{"formula": "Mg2FeCo3", "sg": "R-3m, no. 166", "xc": "PBEsol+DMFT", "largest long-lived d-shell local moment in the paramagnetic state [Bohr magnetons]": 1.833, "largest instantaneous d-shell magnetic moment [Bohr magnetons]": 2.311}
{"formula": "Ba2Rh", "sg": "P-3m1, no. 164", "xc": "BEEF-vdW", "remark": "doubtful", "density of states N(E) averaged over approximately E_F ± 0.2 eV [states/eV per atom]": 0.649}